Calculated properties

formula, symmetry, system, method, remark, ΔE_sub [eV]
BaZrO3, Imma, "Ta substituting for Zr, 1 in 8", OFR2, doubtful: it includes the strain energy of another functional's geometry, 2.18
orthorhombic ordered Sn0.75Ge0.25O2, "Pmmm, orthorhombic", "point defect F_O (site 4 of 4), 1 of 16 replaced", r2SCAN, -, 0.75